Calculated properties

CN adsorbed on Ir(100) (1.19 nm² surface supercell) was studied in rev-vdW-DF2, where its average formation energy per adsorbate at a coverage of 10.1 nm⁻², relative to gas-phase CH₄, NH₃ and H₂ equals 2.45 eV, its average formation energy per adsorbate at a coverage of 11.8 nm⁻², relative to gas-phase CH₄, NH₃ and H₂ equals 2.76 eV and its average formation energy per adsorbate at a coverage of 13.4 nm⁻², relative to gas-phase CH₄, NH₃ and H₂ equals 2.97 eV.
Within optB88-vdW//rev-vdW-DF2, Ni₂Al₃(10-11) (Al termination) with an adlayer of pentane-2,4-dionate (1.93 nm² cell, acac: acetylacetonate) (remark: not checked against measurements) is found to have an average formation energy per adsorbate at a coverage of 0.5 nm⁻², relative to gas-phase CH₄, H₂O and H₂ of 1.79 eV, an average formation energy per adsorbate at a coverage of 1.0 nm⁻², relative to gas-phase CH₄, H₂O and H₂ of 1.74 eV, an average formation energy per adsorbate at a coverage of 1.6 nm⁻², relative to gas-phase CH₄, H₂O and H₂ of 1.74 eV, an average formation energy per adsorbate at a coverage of 2.1 nm⁻², relative to gas-phase CH₄, H₂O and H₂ of 1.71 eV, an average formation energy per adsorbate at a coverage of 2.6 nm⁻², relative to gas-phase CH₄, H₂O and H₂ of 1.93 eV and an average formation energy per adsorbate at a coverage of 3.1 nm⁻², relative to gas-phase CH₄, H₂O and H₂ of 2.09 eV.
an adlayer of atomic Cu on Al/Cu-terminated θ-CuAl2(101) (1.41 nm² surface supercell) was studied in optB88-vdW//rev-vdW-DF2 (remark: not checked against measurements), where its mean formation energy per adsorbate at 0.7 per nm², against Cu(s) equals 0.02 eV.
a NH adlayer on the Al/Cu-terminated (001) surface of η2-CuAl (axis setting b < c < a) (1.23 nm² surface supercell) was studied in optB88-vdW//rev-vdW-DF2 (remark: not checked against measurements; the surface itself rearranges), where its mean reaction energy per adsorbate for forming the adlayer from NH₃(g) and H₂(g), at 8.1 nm⁻² equals -0.86 eV and its mean reaction energy per adsorbate for forming the adlayer from NH₃(g) and H₂(g), at 9.7 nm⁻² equals -0.83 eV.
Si adatom layer on the (100) face of rhodium (1.16 nm² surface supercell) was studied in r2SCAN+rVV10//rev-vdW-DF2 (remark: at best metastable in rev-vdW-DF2), where its mean reaction energy per adsorbate for forming the adlayer from SiH₄(g) and H₂(g), at 16.3 nm⁻² equals -1.24 eV.
CH₃O* on Al/Ru-terminated RuAl(110) (1.01 nm² surface supercell) was studied in r2SCAN+rVV10//rev-vdW-DF2 (remark: not checked against measurements; the slab's lower magnetic state isn't used), where its average formation energy per adsorbate at a coverage of 1.0 nm⁻², relative to gas-phase CH₄, H₂O and H₂ equals 0.21 eV, its average formation energy per adsorbate at a coverage of 3.0 nm⁻², relative to gas-phase CH₄, H₂O and H₂ equals 0.23 eV, its average formation energy per adsorbate at a coverage of 3.9 nm⁻², relative to gas-phase CH₄, H₂O and H₂ equals 0.21 eV, its average formation energy per adsorbate at a coverage of 5.9 nm⁻², relative to gas-phase CH₄, H₂O and H₂ equals 0.21 eV, its average formation energy per adsorbate at a coverage of 7.9 nm⁻², relative to gas-phase CH₄, H₂O and H₂ equals 0.28 eV and its average formation energy per adsorbate at a coverage of 8.9 nm⁻², relative to gas-phase CH₄, H₂O and H₂ equals 0.42 eV.